DFT results

MS1 run on NiAg2In4 in R-3m (remark: doubtful: it includes the strain energy of another functional's geometry) finished: energy of formation = -0.02 eV/atom
PBEsol run on Ba2BiSbO6 in R-3, -2% biaxial strain in the (0001) plane finished: energy relative to the unstrained cell = 8.437 meV/atom, mean in-plane stress, positive in tension = -4.304 GPa
HSE06 run on LaPd2GeSi in I4mm, lattice parameters set to LaCu2GeSi values finished: computed band gap = 0.00 eV
AM05 run on MgLa2 in Cmcm, +1% biaxial strain in the (001) plane, other dimensions held finished: density of states within about 0.2 eV of the Fermi level = 1.194 states/eV per atom
r2SCAN+rVV10 run on Fr5CuO2Po in P4/mmm, +0.5% uniaxial strain along [110] finished: volume = 39.6 Å³/atom
LDA run on ZnSe in P63/mmc finished: density of states within about 0.2 eV of the Fermi level = 0.165 states/eV per atom, mean Fermi velocity = 3.880 10⁵ m/s, energy relative to the zinc blende structure = 282.8 meV/atom
rev-vdW-DF2 run on LuGeTe3 in P-31m finished: lowest optical phonon at the zone centre (negative if imaginary) = 66.45 cm⁻¹
PBEsol run on MoRh2Zn in I4/mmm finished: energy of formation = -0.23 eV/atom
r2SCAN run on Ba2SnPbO6 in R3 (remark: doubtful) finished: hole mass (harmonic mean over directions) = 2.579 m_e
r2SCAN+rVV10 run on Cu2RhAl3 in Cmmm finished: energy of formation = -0.55 eV/atom
EAM (force field) run on MgZrAuPd in F-43m finished: bulk modulus = 130 GPa
r2SCAN run on ordered Cd0.25Zn0.75Se0.25Te0.25S0.5 in Pmm2 finished: energy of formation = -0.78 eV/atom
PBEsol run on Zr2Cr3Ir in R-3m finished: density of states within about 0.2 eV of the Fermi level = 1.010 states/eV per atom, shear modulus (Hill average) = 66.86 GPa, Young's modulus (Hill average) = 181.9 GPa, elastic constant C11 = 294.2 GPa, elastic constant C12 = 180.7 GPa, elastic constant C13 = 165.9 GPa
r2SCAN run on MgSc2Ga in Fm-3m finished: computed band gap = 0.00 eV
MS-PBEl run on Ga2GeSe in I-42d finished: energy of formation = -0.24 eV/atom
optB86b-vdW run on L12 Au3Ni in Pm-3m finished: lowest optical phonon at the zone centre (negative if imaginary) = 87.32 cm⁻¹